DFT-r2SCAN run on Ca₂In₃ [Fdd2] finished: V_zz at the Ca nucleus = -0.25 ×10²¹ V/m², η_Q(Ca) = 0.29, absolute value of eQV_zz/h at the calcium nucleus = 0.250 MHz, highest zero-field quadrupole resonance frequency of the Ca nuclei = 0.053 MHz
DFT-r2SCAN run on Hf₃Mn₃Ge₂Si [P6̄2m] (remark: metallic, and in good metals electrons carry most of the heat) finished: B/G = 1.51, longitudinal wave velocity = 5.07 km s⁻¹, S-wave velocity V_S = 3.01 km s⁻¹, v_m = 3.33 km s⁻¹, Debye temp. = 392 K, minimum lattice thermal conductivity κ_min = 0.96 W/(m K)
r²SCAN+U run on ZnMnAsO6 [P-31c] finished: Drude plasma energy ħΩ_p = 1.54 eV, rms Fermi velocity ⟨v_F²⟩^(1/2) = 1.42 ×10⁵ m/s, resistivity–mean free path product (ρλ) = 32.5 ×10⁻¹⁶ Ω m², min. plasma freq. = 1.00 eV, largest principal plasma frequency = 2.26 eV, resistivity scaling figure of merit ρλ for the best axis = 15.7 ×10⁻¹⁶ Ω m²
DFT-r2SCAN run on HfRuSi [Ima2] finished: Fermi-level DOS projected onto Hf 5d orbitals (per eV per Hf atom) = 0.31, Fermi-level DOS projected onto Ru 4d orbitals (per eV per Ru atom) = 0.45, Fermi-level DOS projected onto Si 3p orbitals (per eV per Si atom) = 0.12